Computed values

compound & symmetry & system & method & result \\
\hline
CaAcIn & P6₃/mmc, no. 194 & (11-22) facet & DFT (r2SCAN) & work function 2.71 eV \\
TiFeGe₂ & Pbam, no. 55 & isolated P solute atom & DFT (r2SCAN) & heat of solution of P -0.84 eV; heat of solution of P at saturation 0.62 eV; change of volume by one atom of P -4.9 Å³ \\